We ran WC on MgZn2Al3Sb3Te3 (Cm) and found that its hole mass (harmonic mean over directions) is 0.194 m_e and its energy of mixing from ZnAlSbTe and MgAlSbTe in the R3m structure is 0.459 meV/atom.
When the (100) facet of InAl2NP2 (I-4m2) (t_film = 3.7 Å) is calculated with r2SCAN+SOC, the electron affinity is 3.60 eV.
When the (010) facet of Cu3BiS4 (Pmn2_1) (t_film = 13.0 Å) is calculated with r²SCAN, the work function is 4.85 eV.
When the (10-10) facet of Mg5Zn (R32) (t_film = 6.2 Å) is calculated with GGA-PBEsol, the surface energy is 0.78 J/m2.
When the (100) surface of KAg2VO4 (I-42m) (5.8 Å film) is calculated with HSE, the theoretical smallest direct gap is 2.517 eV.
We ran r2SCAN+SOC on Ag substituting for Hg in Rb2NaHgF6 (Fm-3m) (1 in 4) (remark: doubtful: it includes the strain energy of another functional's geometry) and found that its substitution energy is 0.20 eV.
We ran HSE on Si substituting for P in Zn2PBr (I-42d) (1 in 10) and found that its theoretical widest gap near the Fermi level is 1.820 eV, its theoretical gap between filled and empty levels is 0.000 eV, its net spin moment of the cell is 1 μB and its largest spin moment on one atom is 0.249 μB.
We ran r2SCAN+SOC on the (100) facet of Mg2YAu2 (I4/mmm) (t_film = 8.1 Å) (remark: doubtful) and found that its density of states within about 0.2 eV of the Fermi level is 0.495 states/eV per atom.
When a neutral rhodium-on-magnesium antisite in MgHfRh4Zn2 (P4/mmm) (supercell size: 32 atoms, reference: pure elements) is calculated with LDA (remark: doubtful: it includes the strain energy of another functional's geometry), the defect formation energy is 1.92 eV.
We ran LDA on the (110) facet of RbTlS (C2/m) (t_film = 12.6 Å) and found that its theoretical band gap is 1.40 eV.
When the (110) facet of Mg4ScRh5 (P4/mmm) (t_film = 6.6 Å) is calculated with r2SCAN+SOC (remark: doubtful: it includes the strain energy of another functional's geometry), the surface energy is 1.77 J/m2.
When the (100) facet of V6Mo (C2/m) (t_film = 17.8 Å) is calculated with LDA, the work function is 4.32 eV.